DFT results

Formula & Symmetry & Functional & Reflectivity at 450 nm [%] & Reflectivity at 550 nm [%] & Reflectivity at 633 nm [%] & Reflectivity at 650 nm [%] \\
\hline
WMoBe4 & P-3m1 & r2SCAN meta-GGA & 55 & 57 & 60 & 60 \\
Sr2ZnGa & P21/m & r2SCAN meta-GGA & 48 & 48 & 51 & 52 \\